- TlNbI3Br3 in R3, (01-12) surface plane: r2SCAN+rVV10 (remark: may be polar) surface energy 0.18 J/m2
- La3Ge6N11 in P4bm: HSE06, on the structure from r2SCAN, of the electrons alone, at long wavelengths birefringence in HSE06 0.045, refractive index in HSE06 2.285
- Y2W3O12 in P4_2/ncm: r2SCAN0 volume 16.3 Å³/atom
- Cu2MnTi2O8 in C2/m: r2SCAN+U lowest optical vibration at Γ 101 cm⁻¹
- CaSc3Ge4Te4 in P4mm: r2SCAN, intrinsic part, bands filled at 300 K spin Hall conductivity in r2SCAN -75 ħ/e S/cm, spin Hall conductivity in r2SCAN with the spin along its own flow 433 ħ/e S/cm
- LiMnAlF6 in P321, temperature: 300: r2SCAN+U share of the heat-carrying phonons' scattering that is by four-phonon collisions at 300 K by the Boltzmann equation in r2SCAN+U 9.1 %, free path beyond which half of the heat is carried at 300 K by the Boltzmann equation in r2SCAN+U 20.8 nm
- TlScTe2 in R-3m: HSE06 theoretical least direct gap 1.09 eV, theoretical band gap with spin-orbit coupling 0.38 eV
- NaGa2(N3)N2 in Cmc2_1: r2SCAN, on the structure from r2SCAN electronic permittivity in r2SCAN 3.79